| Compound | Symmetry | Theory | Result |
|---|---|---|---|
| zinc (Zn) | R-3m | r2SCAN | ε″ (interband, 0.5 eV) 12; ε″ (interband, 0.75 eV) 3.0; ε″ (interband, 1 eV) 1.2; ε″ (interband, 1.25 eV) 3.5; ε″ (interband, 1.5 eV) 32; ε″ (interband, 2 eV) 51 |
| Sc₂PdPt₉ | P4/mmm | r2SCAN | ε″ (interband, 3 eV) 17; ε″ (interband, 5 eV) 8.2 |